| Formula | Space group | Theory | Result |
|---|---|---|---|
| orthorhombic C2H6Br5SeTa | No. 36 | optB88-vdW | hole effective mass mh* harmonically averaged over directions 2.289 m_e |
| NiHg8 | I4/mmm | SG4 | calculated bandgap 0.00 eV |